When MoV2N (P4/nmm) is calculated with PBEsol, the density of states within about 0.2 eV of the Fermi level is 0.673 states/eV per atom, the shear modulus (Hill average) is 109.5 GPa, the Young's modulus (Hill average) is 289.5 GPa, the elastic constant C11 is 452.7 GPa, the elastic constant C12 is 211.9 GPa and the elastic constant C13 is 168.7 GPa. When MnPd2PtO6 (Cmmm) (-0.75% biaxial strain in the (001) plane) is calculated with PBEsol+SOC, the density of states within about 0.2 eV of the Fermi level is 0.399 states/eV per atom, the largest spin moment on one atom is 4.078 μB and the largest orbital moment on one atom, in size is 0.016 μB. We ran rev-vdW-DF2 on SrRh2B2N (I4/mmm) (at 5 GPa) and found that its density of states within about 0.2 eV of the Fermi level is 0.252 states/eV per atom. We ran OFR2 on Zr2S2SeTe (P3m1) (+1.5% biaxial strain in the (0001) plane) and found that its density of states within about 0.2 eV of the Fermi level is 0.246 states/eV per atom.